| Formula | Symmetry | Case | Functional | Remark | Drop in κ_lat at T = 300 K [%] | 1/κ_defective − 1/κ_pristine at 300 K [m K/kW] |
|---|---|---|---|---|---|---|
| 3C-silicon carbide | - | In_C defect, defect conc. 1E20/cm3, q = +2, 3 unpaired e⁻, excl. free-carrier scattering | PBEsol (partly with r2SCAN force constants) + T-matrix and Boltzmann transport | the same calculation in r2SCAN missed its lab check on dopants that give free carriers; the defect's scattering is probably a little low; leaves out scattering by the defect's spin or reorientation; may not be converged in the phonon mesh; from a small supercell, whose images affect the defect strongly | 65 | 3.9 |
| ZnInGaO4 (indium gallium zinc oxide) | R3m | Na_In defect, ordered cell, q = -2, no phonon-electron scattering, n_def = 1e20 cm⁻³, isotropic average | PBEsol (partly with r2SCAN force constants) + T-matrix and Boltzmann transport | the same calculation in r2SCAN missed its lab check on dopants that give free carriers; the defect's scattering is probably a little low; the change in the bonds probably reaches beyond the atoms calculated; the real, disordered material conducts heat much less well; probably a little high, from the phonon mesh | 15 | 7.4 |